Calculated properties

vanadium on W's site in free-standing monolayer WSe2 (2H) under 2% biaxial compression; rev-vdW-DF2 (remark: a lower bound, as the guest's own compounds aren't counted; not checked against measurements); E_form of the neutral defect, W-rich, V reference: bcc bulk: -0.24 eV; E_form of the neutral defect, Se-rich, V reference: bcc bulk: -1.69 eV